According to r²SCAN+rVV10, Cr1 Mo7 S14 (space group R3) has a formation enthalpy of -0.89 eV atom⁻¹.
According to HSE06, Na3 O3 P1 S1 (space group R3c) has a calculated Eg^dir of 5.47 eV.
At the r2SCAN level, Al1 Ca1 O6 Si1 Sm1 (01-15) (space group R3) shows a specific surface energy of 1.42 J/m2.
According to r²SCAN+U, ABW-type CsFeSiO4 (100) (remark: may be polar) has a specific surface energy of 0.95 J/m2.
At the r2SCAN level, Nd2Cu2O5 (space group Pbam) (remark: 4f moments left out) shows a site magnetic moment (max.) of 0.52 Bohr magnetons, a magnetic polarization J of 0.00 T and a min(E_non-FM) − EFM of -98 meV per magnetic atom.
According to HSE06+D3, Cs1 Na2 Sb1 (space group Fm-3m) has a formation enthalpy of -0.52 eV atom⁻¹.
At the PBEsol level, Cu5 S3 (space group R-3m) shows a magnetic moment of 0.00 Bohr magnetons per atom.
At the r2SCAN level, B2 Cl1 Mg2 N5 Y2 (space group R-3m) shows a mean atomic volume of 13.9 A^3/atom.
At the r2SCAN level, Ba1 O6 V2 (space group C222) shows a density of 3.92 g cm⁻³, an energy relative to competing phases of -12 meV per atom and an E_coh of 6.00 eV atom⁻¹.
According to r²SCAN+rVV10, Ag1 Br1 Cs1 Rb1 Te1 (space group Cmc2_1) has a formation enthalpy of -1.23 eV atom⁻¹.
According to r2SCAN, C3 O1 Sc1 Zr3 (space group Amm2) has a formation enthalpy of -1.54 eV atom⁻¹.
According to r2SCAN, Mn4Al3Sn (space group P4/nmm) has a magnetic moment of 0.00 Bohr magnetons per atom.